[r2SCAN-D4//PBE0-D3(BJ)] gas-phase reaction FeCpCl(CO)2 → FeCp(CO)2 + Cl: bond dissociation enthalpy at 298 K = 292.4 kJ mol⁻¹
[TASK on r2SCAN geometries] phosphorus-doped SiGe (F-43m) with a dopant concentration of 7.3×10²⁰ atoms/cm³ (3.12% of the silicon replaced), long-range-ordered alloy, regularly spaced neutral dopants, constrained to the pristine r2SCAN cell, no SO coupling (remark: not checked against measurements): carrier group velocity at the Fermi surface divided by that of the pristine host band, corrected for the array's zone folding = 0.93, retained spectral weight (unfolded band, Fermi surface) = 78 %, P band character at EF = 7.9 %, host band weight on the substitution site before doping (at the Fermi surface) = 1.5 %
[dielectric-dependent range-separated hybrid r2SCAN] single oxygen atom adsorbed on a suspended InSe monolayer: equilibrium charge state at midgap = 0.00 e, only stable charge state q = 0.00 e
[harmonic transition-state theory on optB88-vdW//rev-vdW-DF2] CH3CHNCH3* → CH3CNCH3* + H* on Ru(10-11) (remark: the same calculation in rev-vdW-DF2 missed its lab check on barriers): log10 kf(200 °C) in s⁻¹ = 13.0, log10 kf(300 °C) in s⁻¹ = 13.1, log10 kf(400 °C) in s⁻¹ = 13.1, log10 of the backward rate constant in site⁻¹ s⁻¹ at 300 °C and unit coverages = 6.4, base-10 logarithm of the reactive sticking coefficient at 300 °C = 0.0
[r2SCAN+rVV10] pseudomorphic Ir on Ru(0001) (remark: this method missed its lab check on wetting): ΔE per atom for adding monolayer 1 from unstrained bulk metal (< 0 for wetting) = -0.27 eV, incremental formation energy per atom of layer 2 vs. unstrained bulk metal = 0.10 eV, incremental formation energy per atom of layer 3 vs. unstrained bulk metal = 0.03 eV, Δγ for the first monolayer, bulk-metal reference = -0.70 J/m^2, adsorption energy per atom of the first monolayer, free-atom reference (positive = exothermic) = 7.85 eV, energy per film atom to move the first monolayer from on top of the substrate to just below its top layer = 0.31 eV
[CCSD(T)//ωB97X-D3(BJ)] the gas-phase ligand exchange SiCl(CH3)3 + AlH3 → SiHCl(CH3)2 + AlH2(CH3) (remark: not checked against measurements): enthalpy change of the reaction at 298 K = 8.2 kJ mol⁻¹
[HSE06 on r2SCAN geometries] amorphous InZnO_x (In/Zn = 2/1), In atom (bonded to 5 O; 3.34 Å from the defect) at an O vacancy (charge +2; the missing O was bonded to 1 In and 3 Zn; nearest metals Zn at 2.0 Å, Zn at 2.0 Å, Zn at 2.3 Å, In at 2.7 Å and In at 3.3 Å) (remark: such values missed their lab check, which had only other elements; a learned potential made the glass): nuclear quadrupole interaction constant C_Q(¹¹⁵In) = 205 MHz
[r2SCAN+rVV10] bare amorphous InGaZnO4, etch step *In + *OH + HF(g) → *In-F + H2O(g) (HF turning OH into H2O, with its F going to In; once the site has reacted with 1 HF), 1.16 nm² cell (remark: one patch of a glass that a learned potential made): zero-point vibrational energy correction to the barrier from the adsorbed state = -0.05 eV, ΔZPE‡ (separated reactants → TS) = 0.03 eV, ΔZPE of adsorption before reaction = 0.08 eV, zero-point contribution to the reaction energy with reactants and products both at infinite separation = 0.00 eV
[r2SCAN-D4/SMD//B3LYP-D4] cleavage of the Si–O bond by aqueous H2F3⁻ in the Si(OSiH3)F2-OSiH3 cluster model of SiO2, associative pathway, 3 additional explicit waters, etchant concentration 1 mol/L (remark: this method missed its lab check): relative Gibbs energy of TS4 (Si-O bond breaking, 25 °C, separated reactants set to zero) = 3.5 kJ mol⁻¹, G(product complex) − G(separated reactants) at 25 °C = -12.0 kJ mol⁻¹
[rev-vdW-DF2] CH3NN adsorbed on Pt(111): net Bader charge of the adsorbate = -0.09 e, Δφ on adsorption at 1.29 nm² per adsorbate = -0.75 eV, highest-frequency harmonic mode of the adsorbate = 3066 1/cm
[HISS] SiO2/Si(001) (model 2), Si dangling bond (backed by three Si, a centre of the Pb family) near the interface, 1.2 Å into the Si from interface 2, total charge 0, reaction: Si-H + H2O → Si-OH + H2 (remark: one path at one site in one model; a route with other bond changes is lower; not checked against measurements): forward energy barrier = 2.05 eV, Ea,rev = 2.29 eV
[r2SCAN meta-GGA] Si, oxygen interstitial next to a lattice vacancy, spin magnetic moments of 1 and 0 μB in charge states +1 and 0, respectively (remark: one charge would lose its carrier to a band): mass-weighted structural difference ΔQ = (Σ mi ΔR_i²)^½ between charge states +1 and 0 = 4.49 amu^½ Å, maximum displacement of any atom between the q = +1 and q = 0 geometries = 0.48 Å
[r2SCAN meta-GGA] baddeleyite (ZrO2), hydrogen interstitial next to a lanthanum atom occupying a zirconium lattice site, charge -2, C1 symmetry, local vibrational mode: the 3rd highest of 3: KE(defect H)/KE(mode) = 0.85, squared amplitude of the normalised mass-weighted eigenvector on one O atom at a distance of 2.32 Å from the defect H = 0.06, squared amplitude of the normalised mass-weighted eigenvector on one O atom at a distance of 2.26 Å from the defect H = 0.03
[RPBE on rescaled r2SCAN geometries] Mo3Si [Pm-3n, cubic], oxygen trapped by the silicon vacancy, O neighboring 4 Mo, after a single Mo hop from its own site to one normally held by Si (remark: not checked against measurements): interstitial O–vacancy binding energy without zero-point correction (positive = attractive) = 2.18 eV, Eb(O–vacancy) for interstitial O (positive = bound, incl. r²SCAN ZPE) = 2.20 eV
[r2SCAN meta-GGA] tetragonal (P42/nmc) ZrO2 doped with 6.25 at.% Si (cation basis), coherent with the (001) plane of the polar phase at +2% biaxial strain, in its own most stable orientation, one SQS supercell (Zr30Si2O64) (remark: not checked against measurements; the tetragonal cell is distorted, and is tetragonal only on average): calculated band gap (counting any defect levels) = 4.43 eV
[B3LYP-D4/C-PCM] third intermediate in the aqueous cleavage of the Si-N bond of SiH2(NH2)-NHSiH3 (a cluster model of hydrogen-rich nitride or polysilazane) by acid hydrolysis with H3O⁺, 3 further explicit waters, etchant at 1 mol/L, associative path; at this point: adduct: silicon–nitrogen separation along the bond to the leaving group = 2.015 Å, new-bond length d(Si–O) = 1.656 Å, angle θ between the newly formed bond and the bond to the leaving group (LG) = 87 degrees
[r2SCAN meta-GGA] amorphous InGaO_x (In/Ga = 3/1), O atom (bonded to 2 In and 1 Ga; 3.32 Å from the defect) at an O vacancy holding one H (charge +1; as H on metal; the missing O was bonded to 3 In and 1 Ga; nearest metals Ga at 1.8 Å, In at 2.3 Å, In at 2.4 Å, In at 2.8 Å and In at 3.7 Å) (remark: such values missed their lab check; a learned potential made the glass): C_Q(¹⁷O) = 5.31 MHz, quadrupolar asymmetry = 0.20
[r2SCAN meta-GGA] amorphous In-Zn oxide (In:Zn = 1:1), O atom (bonded to 3 In and 1 Zn; 3.72 Å from the defect) at interstitial H (charge +1; as a hydroxyl; nearest metals Zn at 2.5 Å, In at 2.6 Å, In at 2.6 Å, Zn at 2.6 Å and Zn at 2.9 Å) (remark: such values missed their lab check; a learned potential made the glass; includes a lasting rearrangement of the glass): C_Q(¹⁷O) = 2.18 MHz, quadrupolar asymmetry = 0.87
[ωB97X-D3(BJ)] gaseous Zr(OMe)3(SMe)⁺, doublet, cation of: (methanethiolato)trimethoxozirconium: zero-point energy correction = 4.464 eV
[HISS] baddeleyite-type HfO2, barium atom occupying a hafnium lattice site, spin magnetic moments of 1 and 0 μB in charge states -1 and -2, respectively (remark: one charge is never the lowest (negative U); the host also self-traps holes; such barriers missed their lab check, and real ones can be far lower): activation barrier for capture of a hole at charge -2, Marcus model = 0.03 eV
[r2SCAN meta-GGA] chlorine-doped SnO2 (space group P42/mnm) with 2.08% of the oxygen substituted (1.1×10²¹ dopant atoms/cm³), periodic array of neutral dopants, at the undoped r2SCAN lattice, site symmetry mm2 (remark: the same calculation in HSE06 missed its lab check; another form is close in energy, and other methods may prefer it): spin-orbit correction to the optical effective mass m*_opt in a rigid-band model of the pristine host at equal electron density = 0.0 %
[r2SCAN ΔSCF on r2SCAN+rVV10 geometries] bare C54-TiSi2(001), C atom (bonded to H, 2 C and Ru; one of 4 alike) of intact adsorbed RuCp2, coverage 0.64 per nm² (remark: not checked against measurements; the thin slab distorts; the surface is metastable, as it has a lower form; partly dissociated, with a bond stretched by over 18%): chemical shift of the carbon 1s binding energy relative to C with one H, 2 C and one Ru as neighbours in ruthenocene vapour, with the surface's pre-adsorption work function added = -1.46 eV, initial-state part of the C 1s shift (relative to C bonded to H, 2 C and Ru in gaseous RuCp2, after adding the adsorbate-free surface's work function) = 0.72 eV, final-state (screening) part of the C 1s shift (relative to C bonded to H, 2 C and Ru in gaseous RuCp2, after adding the adsorbate-free surface's work function) = -2.18 eV
[r2SCAN+rVV10] free-standing (001) slab of monoclinic (P21/c) Hf0.5Zr0.5O2 with 6 cation layers, alternating Hf/Zr layers, NH substituted for O at 2 site(s) per 27 Å² cell on each side (remark: not checked against measurements; sensitive to the arrangement of H): average Bader charge per cation in cation layer 1 from the higher-E_vac surface = 2.53 e, average Bader charge per cation in cation layer 2 from the higher-E_vac surface = 2.61 e, average Bader charge per cation in cation layer 3 from the higher-E_vac surface = 2.66 e, average Bader charge per cation in cation layer 4 from the higher-E_vac surface = 2.66 e, average Bader charge per cation in cation layer 5 from the higher-E_vac surface = 2.63 e, average Bader charge per cation in cation layer 6 from the higher-E_vac surface = 2.52 e
[RPBE//rev-vdW-DF2] CF3C(O)CCOH adsorbed on Ir(211) (remark: the same calculation in rev-vdW-DF2 missed its lab check on binding energies): harmonic free energy of adsorption at 10 Pa and 200 °C = -1.11 eV, harmonic free energy of adsorption at 10 Pa and 300 °C = -0.78 eV, harmonic free energy of adsorption at 10 Pa and 400 °C = -0.46 eV
[r2SCAN-D4//ωB97X-D3(BJ)] gas-phase reaction Al(CH3CH(CH3)O)(CH3)2 + SiF(OH)(OSiH3)2 → Al(OSiF(OSiH3)2)(CH3)2 + CH3CH(CH3)OH, second reactant: a molecular model of a silanol beside a fluoride; surface modeled: silica (remark: not checked against measurements; the pair has a much lower bound form, so the molecule may stay on the site instead; the new group bends back onto the metal, which a surface may not allow): enthalpy change of the reaction at 298 K = -35.1 kJ mol⁻¹
[DFT-LDA] 3-layer stack of GaS in AbbA CaaC AbbA stacking, anion positions in capital letters, lowest atomic plane first (remark: not checked against measurements): average electrostatic potential at the atoms of layer 2 relative to those of layer 1 (layers numbered from the bottom) = 29.4 mV, average electrostatic potential at the atoms of layer 3 relative to those of layer 2 (layers numbered from the bottom) = -29.4 mV
[r2SCAN + harmonic transition-state theory] Ta2N [P-31m, trigonal], interstitial fluorine (F_i) diffusion, slowest direction, parallel to [001] (remark: not checked against measurements; most of the impurity would be trapped at vacancies, so a measured diffusivity would be lower; reaching this path from the most stable site may cost more): log₁₀[D(100 °C)/(m² s⁻¹)] = -22.8, log₁₀[D(400 °C)/(m² s⁻¹)] = -15.4, log₁₀[D(800 °C)/(m² s⁻¹)] = -12.0, activation energy for diffusion from the Arrhenius slope at 400 °C = 1.23 eV, base-10 logarithm of the Arrhenius prefactor for diffusion in m²/s at 400 °C = -6.2
[TASK] V_O defect in the interface region of a-Al2O3 on a-In3GaZn2O8, 2.0 Å from interface 1 in a-Al2O3, coordinated by 2 Al and 1 In (remark: one site in one model; shallow levels aren't counted; a nearby site is lower; a lower state of another sort isn't counted; includes a wider rearrangement of the stack; a lower structure may be missing): stable charge state at the a-In3GaZn2O8 VBM = 2 e, charge state of lowest formation energy at the conduction band minimum of amorphous In3GaZn2O8 = 0.00 e
[r2SCAN+rVV10] rutile TiO2 with 1 Ti replaced by Ge in a supercell of 8 formula units, (110) layer lattice-matched to IrO2 by in-plane strain, Cm symmetry, axes labeled as in ideal rutile with a no longer than b (remark: not checked against measurements; for one orientation of the dopants): a-axis lattice constant = 4.467 Å, length of lattice vector b = 4.467 Å, length of lattice vector c = 3.161 Å, cell volume per formula unit = 31.53 Å^3, greatest deviation of any interaxial angle from 90° = 0.2 degrees
[RPBE] Al3Y [P63/mmc, hexagonal], aluminum interstitial (remark: the same calculation in r2SCAN missed its lab check on diffusion in compounds): in-plane migration energy Em (⊥ c) = 0.10 eV, activation energy for diffusion in the basal plane (formation + migration), stoichiometric crystal at 300 °C = 3.15 eV, c-axis migration barrier = 0.28 eV, activation enthalpy for diffusion parallel to c, ΔHf + ΔHm, at stoichiometry and 300 °C = 3.33 eV, migration barrier along the c axis relative to the lowest metastable state on the path = 0.21 eV
[HSE06 hybrid DFT] C dangling bond (backed by three Si, a C adatom on the hollow site) near the interface of SiO2 on the polar faces of 4H-SiC (model 4), 0.4 Å into the amorphous SiO2 from interface 1, the Si face (0001) of 4H-SiC against SiO2 (remark: one site in one model): total spin magnetic moment (q = -1) = 0.00 μB, distance from the C atom to its nearest bonded neighbor, Si, in the -1 charge state = 1.876 Å, q_IAO(C), charge state -1 = -1.02 e
[RPBE//r2SCAN+rVV10] clean (001) surface of silicon with 2×1 periodicity, reaction Si2H6(g) → Si2H5* + H* (dissociative adsorption; Si2H5 goes to the Ga atom and H to the Si atom) at the two atoms of one dimer (bare Si and bare Ga), 2.36 nm² surface cell (remark: not checked against measurements): pre-reaction adsorption energy, negative when bound = 0.08 eV, E(product, best site found) − E(separated reactants) = -1.00 eV